GGA-PBE predicts that Zr3MoN4 (space group Cmmm, No. 65) has a density of states within about 0.2 eV of the Fermi energy of 0.306 states/eV per atom.

GGA-PBE gives TiGeO4 (space group Cmmm, No. 65) (+1% biaxial strain in the (100) plane) a distance from Ti to its farthest first-shell neighbor of 2.036 Å and a strain perpendicular to the (100) plane of -0.396 %.

GGA-PBEsol predicts that Ag2CoSn (space group P4/nmm) has a V/N of 16.0 A^3/atom.

SCAN gives Zn3InScO6 (space group R3m) (remark: doubtful: it includes the strain energy of another functional's geometry) an E_form of -2.12 eV atom⁻¹.

GGA-PBE predicts that ReMoN2O2 (space group Pc) (at 4 GPa) has an a of 4.984 Å, a lattice constant b of 4.765 Å, a length of lattice vector c of 5.216 Å, a crystal density of 9.462 g cm⁻³, a mean distance to the closest neighbouring atom of 2.011 Å and a minimum first-shell distance around Mo of 2.016 Å.

SevenNet-l3i5 (machine-learned potential) gives Ni6HgSn (space group R-3m, No. 166) a frequency of the lowest Γ-point optical mode (negative values denote imaginary frequencies) of 54.08 cm⁻¹.

GGA-PBE gives NaLiTaNbO6 (space group R3, No. 146) (+1.2% uniaxial strain along [0001]) (remark: doubtful) an effective mass of electrons of 2.92 mₑ.

HSE predicts that SnF2 (space group P41212) (+1.6% uniaxial strain along [100]) has a theoretical minimum direct band gap of 4.959 eV.